- GaFe<sub>6</sub>B<sub>2</sub> (space group Immm, No. 71), double counting: fixed, kelvin: 600: r²SCAN+DMFT at 600 K with a fixed double counting, paramagnetic DMFT gap in the paramagnetic phase 0.0 eV
- Pt<sub>6</sub>Fe<sub>7</sub> (space group R-3m, No. 166), double counting: fixed, kelvin: 600: r²SCAN+DMFT at 600 K with a fixed double counting, paramagnetic DMFT gap in the paramagnetic phase 0.0 eV